Task: estimate the MACE-MPA-0 (machine-learned potential) result for Sc8AlInN10 (P-1).
Answer: average volume per atom 11.3 Å³ per atom

Task: estimate the PBE result for the orthorhombic lanthanum orthoantimonate (010) surface (Pbcn) (19.4 Å thin film).
Answer: ionization potential 5.09 eV

Task: estimate the PBE+D3(BJ) result for the monoclinic ordered In₀.₂₅Al₀.₂₅Ga₀.₅P (010) surface (Cm) (7.9 Å thin film) (remark: doubtful: it includes the strain energy of another functional's geometry).
Answer: surface formation energy 0.86 J m-2

Task: estimate the SevenNet-0 (machine-learned potential) result for tetragonal NiAgIn₄ (I422).
Answer: average volume per atom 21.2 Å³ per atom